rev-vdW-DF2 gives BiSbS3 (space group Immm) (at 2 GPa) (remark: doubtful) a density of states within about 0.2 eV of the Fermi level of 0.351 states/eV per atom.